Simulation summary

Task: estimate the PBEsol (partly with r2SCAN force constants) + T-matrix and Boltzmann transport result for fluorine in an interstitial position in 4H-carborundum (4H polytype, charge +1, no free-carrier scattering, 1e20 defects/cm³) (remark: the same calculation in r2SCAN missed its lab check on dopants that give free carriers; the defect's scattering is probably a little low; rough, as an atom is too loosely held to be harmonic).
Answer: average phonon-defect scattering rate at 2 THz 65 ns⁻¹, average phonon-defect scattering rate at 3 THz 0.84 ns⁻¹, average phonon-defect scattering rate at 4 THz 3.2 ns⁻¹, average phonon-defect scattering rate at 6 THz 59 ns⁻¹, average phonon-defect scattering rate at 8 THz 78 ns⁻¹ and average phonon-defect scattering rate at 12 THz 56 ns⁻¹

Task: estimate the HSE06 (partly with r2SCAN force constants) + T-matrix and Boltzmann transport result for B on Si's site in beta-Si3N4 in P63/m (neutral, 1 unpaired electron, 1e20 defects/cm³) (remark: the same calculation in r2SCAN missed its lab check; leaves out scattering by the defect's spin or reorientation; this method makes the pure crystal's conductivity far too high).
Answer: average phonon-defect scattering rate at 2 THz 0.15 ns⁻¹, average phonon-defect scattering rate at 3 THz 0.91 ns⁻¹, average phonon-defect scattering rate at 4 THz 2.1 ns⁻¹, average phonon-defect scattering rate at 6 THz 23 ns⁻¹, average phonon-defect scattering rate at 8 THz 71 ns⁻¹ and average phonon-defect scattering rate at 12 THz 85 ns⁻¹

Task: estimate the PBEsol (partly with r2SCAN force constants) + T-matrix and Boltzmann transport result for a gold substitutional on gallium in ZnInGaO4 (IGZO) in R3m, no. 160 (ordered model, neutral, 1e20 defects/cm³) (remark: the same calculation in r2SCAN missed its lab check; the real, disordered material conducts heat much less well).
Answer: average phonon-defect scattering rate at 1 THz 2.3 ns⁻¹ and average phonon-defect scattering rate at 1.5 THz 53 ns⁻¹

Q: What does r2SCAN + T-matrix and Boltzmann transport give for a substitutional tungsten impurity in c-elemental silicon (charge -1, 1 unpaired electron, no free-carrier scattering, 1e20 defects/cm³) (remark: this method missed its lab check on dopants that give free carriers; leaves out scattering by the defect's spin or reorientation; sensitive to a small gap between the defect's levels)?
A: The average phonon-defect scattering rate at 1 THz is 1.3 ns⁻¹, the average phonon-defect scattering rate at 1.5 THz is 13 ns⁻¹, the average phonon-defect scattering rate at 2 THz is 310 ns⁻¹, the average phonon-defect scattering rate at 3 THz is 96 ns⁻¹, the average phonon-defect scattering rate at 4 THz is 140 ns⁻¹ and the average phonon-defect scattering rate at 6 THz is 120 ns⁻¹.

Task: estimate the HSE06 (partly with r2SCAN force constants) + T-matrix and Boltzmann transport result for iron in an interstitial position in β-gallium sesquioxide in C2/m, no. 12 (charge +3, 5 unpaired electrons, no free-carrier scattering, 1e20 defects/cm³) (remark: the same calculation in r2SCAN missed its lab check on dopants that give free carriers; the defect's scattering is probably a little low; leaves out scattering by the defect's spin or reorientation; rough, as a distortion around the defect is nearly unstable).
Answer: average phonon-defect scattering rate at 1.5 THz 45 ns⁻¹, average phonon-defect scattering rate at 2 THz 210 ns⁻¹, average phonon-defect scattering rate at 3 THz 240 ns⁻¹, average phonon-defect scattering rate at 4 THz 180 ns⁻¹ and average phonon-defect scattering rate at 6 THz 190 ns⁻¹

Task: estimate the r2SCAN + T-matrix and Boltzmann transport result for carbon in an interstitial position in zincblende gallium monophosphide in F-43m, no. 216 (charge +1, 1 unpaired electron, no free-carrier scattering, 1e20 defects/cm³) (remark: this method missed its lab check on dopants that give free carriers; the defect's scattering is probably a little low; leaves out scattering by the defect's spin or reorientation).
Answer: average phonon-defect scattering rate at 0.5 THz 0.042 ns⁻¹, average phonon-defect scattering rate at 1 THz 0.83 ns⁻¹, average phonon-defect scattering rate at 1.5 THz 6.7 ns⁻¹, average phonon-defect scattering rate at 2 THz 48 ns⁻¹ and average phonon-defect scattering rate at 3 THz 63 ns⁻¹

Task: estimate the HSE06 (partly with r2SCAN force constants) + T-matrix and Boltzmann transport result for nitrogen in an interstitial position in corundum (aluminum(III) oxide) (charge +3, no free-carrier scattering, 1e20 defects/cm³) (remark: the same calculation in r2SCAN missed its lab check on dopants that give free carriers; the defect's scattering is probably a little low).
Answer: average phonon-defect scattering rate at 2 THz 2.0 ns⁻¹, average phonon-defect scattering rate at 3 THz 12 ns⁻¹, average phonon-defect scattering rate at 4 THz 46 ns⁻¹, average phonon-defect scattering rate at 6 THz 330 ns⁻¹, average phonon-defect scattering rate at 8 THz 270 ns⁻¹ and average phonon-defect scattering rate at 12 THz 250 ns⁻¹

Q: What does PBEsol (partly with r2SCAN force constants) + T-matrix and Boltzmann transport give for carbon in an interstitial position in wurtzite zinc monoxide (charge +1, 1 unpaired electron, no free-carrier scattering, 1e20 defects/cm³) (remark: the same calculation in r2SCAN missed its lab check on dopants that give free carriers; the defect's scattering is probably a little low; leaves out scattering by the defect's spin or reorientation; from a small supercell, whose images affect the defect strongly; the longest shear waves are probably too slow; rough, as an atom is too loosely held to be harmonic)?
A: The average phonon-defect scattering rate at 0.5 THz is 0.10 ns⁻¹ and the average phonon-defect scattering rate at 1 THz is 1.2 ns⁻¹.

Task: estimate the PBEsol (partly with r2SCAN force constants) + T-matrix and Boltzmann transport result for interstitial Si in AlSb in F-43m (charge +2, no free-carrier scattering, 1e20 defects/cm³) (remark: the same calculation in r2SCAN missed its lab check on dopants that give free carriers; the defect's scattering is probably a little low).
Answer: average phonon-defect scattering rate at 0.5 THz 0.064 ns⁻¹, average phonon-defect scattering rate at 1 THz 2.4 ns⁻¹, average phonon-defect scattering rate at 1.5 THz 74 ns⁻¹, average phonon-defect scattering rate at 2 THz 57 ns⁻¹ and average phonon-defect scattering rate at 3 THz 110 ns⁻¹